Formula & Symmetry & Method & Result \\
\hline
CoSnCl$_6$ & R$\bar{3}$, No. 148 & r²SCAN & elastic tensor component C$_{44}$ 28.09 GPa; largest single-site spin moment (m$_{max}$) 2.619 Bohr magnetons; Poisson's ratio (Voigt–Reuss–Hill average) 0.222; isotropic aggregate V$_P$ 4.226 km/s; aggregate shear-wave velocity V$_S$ 2.525 km/s; Debye temperature from elastic wave velocities 293.5 K \\
titanium orthosilicate (TiSiO$_4$) & Cmmm, No. 65 & r²SCAN & computed E$_{gap}$ 1.5 eV \\
LuZnF$_5$ & C2/c, No. 15 & PET-OMat-S (machine-learned potential) & bulk modulus B 93 GPa \\
PuIn2 & Fd-3m & HISS & volume per atom 25 A^3/atom \\